Simulation summary

Within DFT (LDA), wurtzite AlN with La on 8.33% of the cation sites ((0001) film at -2% biaxial strain, one quasi-random Al44La4N48 cell) (remark: not checked against measurements) is found to have a √(C33^D/ρ) of 9.89 km s⁻¹.
The reaction PH3(g) → PH2* + H* (dissociative adsorption; PH2 goes to the Si atom and H to the Ge atom) at the two atoms of one dimer (bare Ge and bare Si) on clean Ge(001)-2×1 (2.56 nm² cell) was studied in HSE06-D3(BJ)//r2SCAN+rVV10 (remark: r2SCAN+rVV10 missed its lab check on barriers), where its activation barrier relative to the adsorbed state equals 0.91 eV, its TS energy vs. separated reactants equals -0.42 eV and its barrier for the reverse reaction equals 1.49 eV.
an isolated pair of neutral Nb and Tc atoms (lowest electronic state found, relative to the separate atoms) was studied in scalar-relativistic ωB97M-V (remark: not checked against measurements), where its interaction energy at a separation of 0.3 Å equals 10522.1 eV, its interaction energy at a separation of 0.35 Å equals 7153.6 eV, its interaction energy at a separation of 0.4 Å equals 5077.6 eV, its interaction energy at a separation of 0.45 Å equals 3558.3 eV, its interaction energy at a separation of 0.5 Å equals 2560.3 eV and its interaction energy at a separation of 0.6 Å equals 1439.3 eV.
Intact adsorbed BBr3 on uncovered (111) face of copper (coverage 1.14 per nm²) was studied in r2SCAN on r2SCAN+rVV10 geometries (remark: at best metastable, as a reacted form is lower), where its WF after adsorption equals 4.70 eV.
Within DFT-r2SCAN, W on Al's site in CuAl2 [I4/mcm] (rich limits set by the pure elements or spontaneous vacancies, ignoring other compounds) (remark: not checked against measurements) is found to have an E_sol(W), Cu-rich, μ_W = E_bulk(W) of 1.01 eV and an E_sol(W), Al-rich, μ_W = E_bulk(W) of 1.25 eV.
Within HSE06 on r2SCAN geometries, an In atom (bonded to 5 O at 2.03 to 2.28 Å) in In-Ga-Zn oxide (amorphous, 2:1:2 metal atomic ratio) (defect-free, quenched sample 4) (remark: such values missed their lab check, which had only other elements; a learned potential made the glass) is found to have a ¹¹⁵In nuclear quadrupole coupling constant (C_Q) of -392 MHz.
decomposition of adsorbed CCHCO to adsorbed CHC and adsorbed CO on the Rh(111) surface was studied in RPBE//rev-vdW-DF2, where its activation energy (Ea) relative to the adsorbed reactant state equals 0.41 eV.
C in place of one Nb atom 3.3 Å below the Si-terminated NbSi2(10-12) surface (C relaxes off the site) was studied in RPBE on rescaled rev-vdW-DF2 geometries (remark: the same calculation in rev-vdW-DF2 missed its lab check on pure metals; a host atom moved far off its site), where its reaction energy for C substitution on the Nb site, consuming CH4(g) and producing 2 H2(g) and Nb(s) equals 5.95 eV and its solute segregation energy (zero at the corresponding site 4.1 Å deep, negative where this site is more stable) equals -1.22 eV.
Within HSE06 on r2SCAN geometries, an In atom (with a share of the trapped electrons; neighbours O at 2.10, 2.25, 2.28 and 2.29 Å; nearest metal In at 2.78 Å; 4.9 Å from the defect) at interstitial H (charge -1; as a hydroxyl; nearest metals Zn at 2.5 Å, Ga at 2.5 Å, Zn at 2.5 Å, In at 2.6 Å and In at 2.8 Å) in In-Ga-Zn oxide (amorphous, 3:1:1 metal atomic ratio) (remark: such values missed their lab check, which had only other elements; a learned potential made the glass; it may ionize in a larger cell; metals trap two of the electrons, and in HSE06 such forms are almost never as stable as charge +1; includes a lasting rearrangement of the glass) is found to have a ¹¹⁵In nuclear quadrupole coupling constant (C_Q) of -232 MHz and a ηQ of 0.59.
Within r2SCAN+rVV10//rev-vdW-DF2, the reaction AlBrCl* → AlBr* + Cl* on Al-terminated Al3Ta(110) (remark: the same calculation in rev-vdW-DF2 missed its lab check; the top lies below the separated reactants or products) is found to have an activation energy (Ea) relative to the adsorbed reactant state of 0.58 eV.
the gas-phase reaction BiH2(OtBu) → BiH + tBuOH was studied in transition-state theory on ωB97M(2)//PBE0-D3(BJ) (remark: not checked against measurements; the products need a change of spin), where its base-10 logarithm of the high-pressure limiting rate constant (in s⁻¹) at 200 °C equals -3.1, its base-10 logarithm of the high-pressure limiting rate constant (in s⁻¹) at 300 °C equals -0.3 and its base-10 logarithm of the high-pressure limiting rate constant (in s⁻¹) at 400 °C equals 1.8.
substitutional Cl on the O site in amorphous In-Ga-O (In:Ga = 3:1) (Fermi level at the conduction band minimum, against ½Cl2 and ½O2) was studied in DFT-r2SCAN (remark: a learned potential made the glass; not checked against measurements; some sites trap no further electrons), where its root-mean-square deviation of the formation energy from its site average, charge +1 equals 0.37 eV.
Within transition-state theory on r2SCAN+rVV10, the reaction [C2H2N3]* + Mo(CO)6 → [C2H2N3]Mo(CO)5* + CO at a full inhibitor layer of 1,2,4-triazole (bound by triazole + OH* → C2H2N3* + H2O; 2.7 per nm²), less one molecule per cell, on amorphous Al2O3 with 7.2 OH per 100 Å² of surface (1.11 nm² cell, gas at 10 Pa) (remark: not checked against measurements; an unconfirmed saddle; one patch of a glass that a learned potential made; the slab has a lower form; with estimated vibrations) is found to have a log10 of the attempt frequency for reaction from the adsorbed state in s⁻¹ at 250 °C of 12.9 and a decadic logarithm of the rate coefficient in s⁻¹ for reaction out of the adsorbed state at 250 °C of -0.3.
The reaction MoO2Cl2 → MoO2Cl* + Cl* (dissociative adsorption) on bare InAs(110) facet (1.57 nm² cell) was studied in RPBE//r2SCAN+rVV10 (remark: not checked against measurements), where its precursor-state adsorption energy before reaction (negative = bound) equals -0.09 eV and its E(product) − E(separated reactants) equals -0.48 eV.
decomposition of adsorbed W(C2H4)F5 to adsorbed WF5 and adsorbed C2H4 on the W(110) surface was studied in harmonic transition-state theory on r2SCAN+rVV10//rev-vdW-DF2 (remark: the same calculation in rev-vdW-DF2 missed its lab check on barriers; a bond is so stretched that an adsorbate may be little more than its pieces; the saddle is mainly another motion than the bond's breaking), where its log10 k_fwd (s⁻¹) at 200 °C equals 10.3, its log10 k_fwd (s⁻¹) at 300 °C equals 10.7 and its log10 k_fwd (s⁻¹) at 400 °C equals 11.0.
Within r2SCAN+rVV10, the reaction Si-O + H2O → Si-OH + H-O of one molecule with one Si-O bond in amorphous-phase Y2Si2O7 (at one 1.7 Å bond picked for a low product, with the attacked Si bonded to 4 O, and the leaving O to 2 Si and 1 Y at angles of 128° and 139° to the bond) (remark: a learned potential made the glass; other bonds change too) is found to have a ZPE(pre-reaction complex) − ZPE(free molecule) − ZPE(empty glass) of 0.11 eV and a ZPE correction to the reaction energy (from the gas-phase molecule and pristine glass) of 0.12 eV.
Fluorine at an interstitial site in rock-salt ZrN [Fm-3m, cubic] (in the lowest form on its migration path) was studied in RPBE (remark: not checked against measurements), where its diagonal component of the isotropic elastic dipole tensor, P11 = P22 = P33 (positive for lattice expansion) equals 18.1 eV.
The etch step (*O)SiF3 + H2O(g) → *OH + SiF3(OH)(g) (H2O breaking the last Si-O back bond; once the site has reacted with 2 HF) on α-cristobalite SiO2(101) with 4.9 single silanols per nm² (1.63 nm² cell) was studied in transition-state theory on ωB97M-V//r2SCAN+rVV10 (remark: r2SCAN+rVV10 missed its lab check on barriers), where its log10 of the rate per empty site in s⁻¹ for gas-phase reactant at 1 Torr crossing the barrier at 25 °C equals -11.0, its log10 of the rate per empty site in s⁻¹ for gas-phase reactant at 1 Torr crossing the barrier at 250 °C equals -5.6, its log10 of the rate per empty site in s⁻¹ for gas-phase reactant at 1 Torr crossing the barrier at 600 °C equals -2.6, its log10 k (k in s⁻¹) at 25 °C, starting from the adsorbed state equals -9.2, its log10 k (k in s⁻¹) at 250 °C, starting from the adsorbed state equals 0.1 and its log10 k (k in s⁻¹) at 600 °C, starting from the adsorbed state equals 5.1.
Within RPBE ΔSCF on r2SCAN+rVV10 geometries, a surface Co atom (bonded to 7 Si, and to Cl and Ti of the adsorbate; 0.4 Å below the adsorbate-free surface's top heavy atom) beside reacted TiCl4 (split into Cl3Ti (on Co and Si) and Cl (on Co and Si)) on bare CoSi2(111), ending in a Si-Co-Si trilayer (coverage 0.91 per nm²) (remark: its lab check passed, but had no case like this; its calibration, in a metal, may not carry over; other products may be lower) is found to have a Co 2p3/2 core-level binding energy relative to EF (calibrated against one experimental peak) of 778.48 eV.
Within HSE06-D3//r2SCAN+rVV10, SiMe3(NHSiMe3) adsorbed on fluorinated monoclinic HfO2(001), with 7.6 bridging F per nm² (coverage 0.95 per nm², intact) (remark: not checked against measurements; one of several forms of this termination; the surface is metastable, as it has a lower form) is found to have an E_slab+ads − E_slab − E_ads,free of -1.23 eV.
Within ωB97M-V/SMD//B3LYP-D4, the third saddle point on the path by which HF cleaves the Si–N bond of the silicon nitride model compound Si(OH)2F-NHSiH3 in water (3 further explicit waters, etchant at 1 mol/L, associative path; at this point: Si-N breaks) is found to have a Si-N WBO (bond to leaving group) of 0.23, an intrinsic atomic orbital partial charge on the central silicon atom of 1.98 e and an IAO partial charge of the leaving nitrogen atom of -0.97 e.
Within RPBE on r2SCAN+rVV10 geometries, single Ga atom on S-deficient freestanding monolayer 1T-HfS2, with a closest pair of S atoms removed from the top and bottom surfaces (remark: the same calculation in r2SCAN+rVV10 missed its lab check) is found to have a binding strength at the deepest site, measured from the isolated atom (positive if bound) of 1.83 eV and an energy of the lowest-energy site referenced to the adatom on the pristine sheet of 0.00 eV.
MoCl5 adsorbed on a full inhibitor layer of bis(dimethylamino)dimethylsilane (bound by SiMe2(NMe2)2 → SiC4H12N* + C2H6N*; 1.1 per nm²), less one molecule per cell, on bare (100) face of TiN (1.78 nm² cell) was studied in transition-state theory on rev-vdW-DF2//r2SCAN+rVV10 (remark: not checked against measurements; with estimated vibrations), where its Arrhenius desorption activation energy of the intact molecule at 400 °C equals 5.82 eV, its common logarithm of k_des in s⁻¹ for the molecularly adsorbed species leaving intact at 250 °C equals -36.9, its common logarithm of k_des in s⁻¹ for the molecularly adsorbed species leaving intact at 400 °C equals -24.3 and its common logarithm of k_des in s⁻¹ for the molecularly adsorbed species leaving intact at 550 °C equals -16.4.
The reaction Si-H* + MoO2Cl2 → Si-MoO2Cl* + HCl on hydrogen-terminated silicon (110) surface with one H atom on each topmost Si (1.25 nm² cell, gas at 10 Pa) was studied in transition-state theory on rev-vdW-DF2//r2SCAN+rVV10 (remark: this method missed its lab check on sticking probabilities; a higher saddle may lie on the way; a spin crossing wasn't calculated; from a constrained structure, not a true saddle; the product isn't quite the equation's; with estimated vibrations), where its log10 of the net rate per site in s⁻¹ at 150 °C, for this reaction in the absence of competing ones equals -8.8, its log10 of the net rate per site in s⁻¹ at 250 °C, for this reaction in the absence of competing ones equals -7.2, its log10 of the net rate per site in s⁻¹ at 350 °C, for this reaction in the absence of competing ones equals -6.1 and its log10 of the net rate per site in s⁻¹ at 450 °C, for this reaction in the absence of competing ones equals -5.3.